Simulation summary

- F-adsorbed Si(111) (θ = 19.5 F/nm², clean starting surface: 2×2 with adatoms and rest atoms), removal of one surface atom as SiF2(g), A = 1.53 nm² per surface cell: r2SCAN+rVV10 (remark: not checked against measurements; a rebuilt layer, which a real surface needn't reach; an upper bound) removal energy of the most easily removed site found, with surface species providing any ligands 2.36 eV
- freestanding (101)-oriented tetragonal Hf0.5Zr0.5O2 (P42/nmc) thin film with a thickness of 6 cation layers, indexed on a 3.6 × 3.6 × 5.2 Å cell, Hf and Zr in alternate planes, 1×2 cell, bare, doped with 2 La for Hf and 1 O vacancy per 90 Å² cell, dopants in the middle layers: r2SCAN on r2SCAN+rVV10 geometries (remark: not checked against measurements; the doped film is only metastable) dopant solution energy (source: hexagonal La2O3, sink: monoclinic HfO2) 0.084 eV per La
- non-crystalline Si2N2O with functional groups at areal densities of 1.7 nm⁻² (NH2), 3.4 nm⁻² (OH) and 3.4 nm⁻² (NH), etch step (*N)(*O)2Si(NH2) + HF(g) → (*N)(*O)2SiF + NH3(g) (HF replacing NH2), 1.18 nm² slab cell, reaction at the Si with starting bonds of 1.63 and 1.64 Å to O and 1.71 and 1.72 Å to N, of which the 1.71 Å one is cleaved: HSE06-D3(BJ)//r2SCAN+rVV10 (remark: one patch of a glass that a learned potential made; one site of one small amorphous model; the surface is metastable, as it has a lower form) calculated thin-slab bandgap (before the etch step, surface states included) 5.19 eV, E_HOMO − E_vac of the slab before reaction -6.25 eV, LUMO level of the slab before the etch step (E_vac = 0) -1.06 eV, calculated HOMO–LUMO gap of the thin slab at the transition state, including surface states 4.94 eV
- W (space group Im-3m), Ar interstitial (Ar_i), Ar dissolved from Ar gas into its most stable position, adjacent to 4 W: RPBE on rescaled r2SCAN geometries (remark: not checked against measurements; the small cell strains the interstitial, raising its energy) E_sol (no ZPE) 15.24 eV, heat of solution with the ZPE correction calculated in r2SCAN 15.32 eV
- alpha-cristobalite SiO2 (101) surface carrying 4.9 × 10¹⁴ single silanols/cm², band of the symmetric C-H stretch of CH3 bonded to two Al (one mode per cell) at the reacting site after the step O-SiMe3* + Al2Me6 → O-Al2Me5* + SiMe4 (earlier: SiMe3(NMe2) binds at O-H and loses NMe2 as HNMe2), A_cell = 1.6 nm²: GGA-PBEsol (remark: not checked against measurements; the product may have lower forms) IR band intensity per simulation cell (electric field along the surface normal) 0.8 km/mol
- otherwise clean Si0.5Ge0.5(001)-2×1, strained to the lattice of Si (−2.0%), reaction CH2* → CH* + H* (decomposition of an adsorbed fragment; the group's H moves to a surface Ge atom that is bonded to its site) bridging neighbouring atoms of two dimers in one row (Si and Si), 2.36 nm² cell: RPBE//r2SCAN+rVV10 (remark: r2SCAN+rVV10 missed its lab check on barriers; a state with two lone dangling bonds may have a lower, spin-polarized form; one random arrangement of the alloy; other bonds change too; the path was followed in a higher electronic state) reaction barrier 2.09 eV
- wurtzite AlN (space group P6_3mc), B–C complex (B_Al–C_N), charge +2, spin 1/2, about Cs symmetry, nucleus: C with 1 N at 1.53 Å, 1 B at 1.54 Å and 2 Al at 2.33 Å, part of the defect and with the most spin: PBEsol on HSE06 geometries carbon-13 contact hyperfine coupling 52.7 MHz, ¹³C anisotropic hyperfine parameter b (A∥ = a + 2b) 53.4 MHz, local spin population from Voronoi analysis 0.568 electrons
- interstitial O near the interface of HfO2 on GaN(0001), 3.5 Å into the amorphous HfO2 from interface 1, the Ga face, (0001), of GaN against HfO2, bonded to 3 Hf + 1 O at charge 0, bonded to 4 Hf at charge -2: HISS (remark: one site in one model; shallow levels aren't counted; includes a wider rearrangement of the stack) equilibrium trap charge state with the Fermi level at Ev of GaN 0.00 e, charge state with the lowest formation energy for EF at the CBM of GaN -2 e